First-principles data

Calculations on an oxygen–aluminum divacancy (V_O–V_Al) in sapphire (Al₂O₃) (charge -1, atom: Al with 6 O at 1.83 to 1.98 Å, 2.4 Å from the defect) with r²SCAN yield an Al Bader charge q (ground state) of 2.52 e and a change in Al Bader charge relative to the perfect crystal of 0.01 e.